Computed values

We ran r²SCAN on the (110) surface of CaGa4 (space group C2/m) (top layer a half-occupied layer of Ca, then Ga) and found that its E_vac − E_F is 3.30 eV. When the (110) surface of Pd3In (space group Pm-3m) (top layer a half-occupied layer of Pd, then PdIn) is calculated with r²SCAN, the half the trace of the surface stress tensor (tensile positive) is 1.1 N/m. When a cerium substitutional on zinc in ZnWN2 (space group P6_3/mmc) is calculated with r2SCAN with HSE06 band edges (remark: further charges may be stable), the number of unpaired spins in charge state +2 is 0.00 and the number of unpaired spins in charge state +1 is 1. We ran DD-RSH-CAM on an oxygen monovacancy in SrAs2O6 (space group P-31m) and found that its charge-state transition level (2−/−) referenced to the VBM is 6.21 eV and its charge-state transition level (2−/−) under the CBM is 1.39 eV. When a samarium substitutional on calcium in CaInF5 (space group C2/c) (under the most favorable growth conditions for the defect) is calculated with r2SCAN with HSE06 band edges, the E_f(q = +1, E_F = E_VBM) is -4.87 eV, the E_f(q = 0, E_F = E_VBM) is 0.73 eV and the E_f(q = -1, E_F = E_VBM) is 7.41 eV. When an oxygen monovacancy in o-HfO2 (space group Pca2_1) (site at 0.13 0.43 0.36, multiplicity 4, Wyckoff letter a) is calculated with r2SCAN with HSE06 band edges (remark: further charges may be stable), the number of unpaired spins in charge state +2 is 0.00, the number of unpaired spins in charge state +1 is 1 and the number of unpaired spins in charge state 0 is 0.00. We ran r²SCAN on the (100) surface of La2Y3Si4 (space group P21/c) (ending in Si over La) and found that its E_vac − E_F is 4.08 eV. We ran r²SCAN on the (110) surface of Zn2GeSiAs4 (space group I-4) (top layer ZnSiAs2, then ZnGeAs2, from the bulk band edges) and found that its IP is 5.17 eV. We ran HSE06 on antisite silver on the scandium sublattice in AgScS2 (space group P-3m1) (remark: further charges may be stable) and found that its charge-state transition level (2−/−) referenced to the VBM is 0.65 eV and its charge-state transition level (2−/−) under the CBM is 1.28 eV. We ran r²SCAN on silicon dissolved at low concentration in WC-type MoP (remark: it replaces P) and found that its E_sol at the solubility limit is 0.25 eV and its volume change ΔV is 1.2 Å³ per solute atom. When the (001) surface of BaCu2Te2 (space group Pnma) (top layer Ba, then Te, from the bulk band edges) is calculated with HSE06, the conduction band minimum below the vacuum level is 2.14 eV. When the (100) surface of Pd3Ga7 (space group Im-3m) (top layer 2 Ga (out of PdGa4), then 2 Ga and, on the other side, top layer PdGa2 (out of PdGa4), then Pd4Ga4) is calculated with r²SCAN, the average surface formation energy is 1.24 J/m² and the mean direction-averaged surface stress (tensile positive) is 0.5 N/m.